compound; functional; remark; result
amorphous Ge₁₅Te₈₅ (at.%); r²SCAN+rVV10; "a learned potential made the glass; this method failed its lab check; its conductivities tend to be low"; "kAF (T = 100 K) 0.123 W/m-K; kAF (T = 150 K) 0.127 W/m-K; kAF (T = 200 K) 0.129 W/m-K; kAF (T = 250 K) 0.130 W/m-K; kAF (T = 400 K) 0.130 W/m-K; kAF (T = 500 K) 0.131 W/m-K"
amorphous C₉₁H₉ (ρ = 2.375 g/cm³); r²SCAN+rVV10; "a learned potential made the glass; this method failed its lab check; its conductivities tend to be low"; "kAF (T = 100 K) 0.419 W/m-K; kAF (T = 150 K) 0.768 W/m-K; kAF (T = 200 K) 1.12 W/m-K; kAF (T = 250 K) 1.44 W/m-K; kAF (T = 400 K) 2.13 W/m-K; kAF (T = 500 K) 2.40 W/m-K"
amorphous Ge24Ag9Te67; r²SCAN+rVV10; "a learned potential made the glass; this method failed its lab check; its conductivities tend to be low"; kAF (T = 600 K) 0.150 W/m-K
amorphous Hf₀.₇La₀.₃O₁.₁₁N₀.₅; r²SCAN+rVV10; "a learned potential made the glass; this method failed its lab check; its conductivities tend to be low"; "kAF (T = 100 K) 0.405 W/m-K; kAF (T = 150 K) 0.539 W/m-K; kAF (T = 200 K) 0.639 W/m-K; kAF (T = 250 K) 0.709 W/m-K; kAF (T = 400 K) 0.820 W/m-K; kAF (T = 500 K) 0.854 W/m-K"